Calculations on Mg2CdSnO4 in Pm (at 2 GPa) with PBEsol+D3 (remark: doubtful: it relaxed to a cell whose proportions differ from the given one's by over 8%) yield a hole conductivity effective mass (directional harmonic mean) of 0.414 m0.
Calculations on a 2D sheet of HfSSe with HSE06@PBE yield a calculated smallest valence-to-conduction band gap at the same k-point of 2.572 eV.
With vdW-DF-cx, we obtain for Bi2RuFeO6 in R3, #146 a DOS near EF (about ±0.2 eV) of 0.613 states/eV per atom, a spin polarization ratio near the Fermi energy of 30.90 % and a largest atomic spin magnetic moment of 3.551 Bohr magnetons.
Calculations on rutile VO2 with WC yield a DOS near EF (about ±0.2 eV) of 0.475 states/eV per atom, a spin polarization ratio near the Fermi energy of 95.18 % and a largest atomic spin magnetic moment of 1.011 Bohr magnetons.
With mBJ, we obtain for HgZn3Te4 in Cm a hole conductivity effective mass (directional harmonic mean) of 0.330 m0.
Calculations on Ag3CuI4 in R-3m, #166 with GGA-PBE (remark: doubtful: the gap is so narrow that the bands may be inverted) yield a conduction-band effective mass of 0.27 m0.
With PBE+D3(BJ), we obtain for TiPI in P3m1, #156 (on the lattice of ZrPI) an average distance from each atom to its closest neighbor of 2.607 Å and an average distance from the Ti site to its 3 nearest neighbors of 2.447 Å.
Calculations on Sn2CGe in R3m, #160 (-1.5% biaxial strain in the (10-10) plane) with GGA-PBE yield a DOS near EF (about ±0.2 eV) of 0.183 states/eV per atom, an average Fermi velocity of 4.230 10⁵ m/s, an E_strain of 4.136 meV per atom and a ⟨σ∥⟩ (tension positive) of -1.948 GPa.